DFT results

At the HSE06 hybrid DFT level, IrFe<sub>6</sub>Ru<sub>2</sub> (Immm) shows a DOS within ~0.4 eV of E<sub>F</sub> of 0.537 states/eV per atom, a spin polarisation near the Fermi level of -18.36 % and a largest local spin magnetic moment μ<sub>spin</sub> of 3.171 μB.
At the r2SCAN meta-GGA level, Hf<sub>2</sub>ZrNi (Pnma) shows a DOS within ~0.4 eV of E<sub>F</sub> of 0.929 states/eV per atom.
At the r2SCAN meta-GGA level, Sr<sub>i</sub><sup>0</sup> in Sr<sub>4</sub>MoVO<sub>8</sub> (Cmmm) (calculated in a cell of 28 atoms) shows a DOS within ~0.4 eV of E<sub>F</sub> of 0.218 states/eV per atom, a spin polarisation near the Fermi level of 85.65 %, a total spin magnetic moment of the cell of 7.863 μB and a largest local spin magnetic moment μ<sub>spin</sub> of 1.493 μB.
According to HSE06 hybrid DFT, v<sub>W</sub><sup>0</sup> (site 1 of 3) in ordered TaW<sub>2.5</sub>Mo<sub>0.5</sub> (Pbam) (calculated in a cell of 32 atoms) has a DOS within ~0.4 eV of E<sub>F</sub> of 0.430 states/eV per atom.
According to BEEF-vdW, L10 NbIr has a DOS within ~0.4 eV of E<sub>F</sub> of 0.847 states/eV per atom.
According to optB88-vdW, Au<sub>i</sub><sup>0</sup> in Au<sub>6</sub>CuInSn<sub>8</sub> (P-3m1) (calculated in a cell of 48 atoms) has a DOS within ~0.4 eV of E<sub>F</sub> of 0.364 states/eV per atom.
At the SCAN level, Co<sub>Si</sub><sup>0</sup> in Y<sub>3</sub>CoAl<sub>3</sub>Si<sub>2</sub> (P31m) (calculated in a cell of 27 atoms) shows a DOS within ~0.4 eV of E<sub>F</sub> of 0.396 states/eV per atom.
At the r2SCAN+D4 level, v<sub>Al</sub><sup>0</sup> in ordered CaGa<sub>0.5</sub>Al<sub>0.5</sub> (Cmcm) (calculated in a cell of 32 atoms) shows a DOS within ~0.4 eV of E<sub>F</sub> of 0.555 states/eV per atom.